Crystal	Case	Method	Remark	Average bond distance of W to its bonded neighbors [Å]
t-phase ZrO2 (space group P42/nmc) with 12.5 cation% Y and 6.25 cation% W	cell and ions relaxed to zero stress, single Zr26Y4W2O64 SQS cell	r2SCAN+rVV10	the tetragonal cell is distorted, and is tetragonal only on average	1.865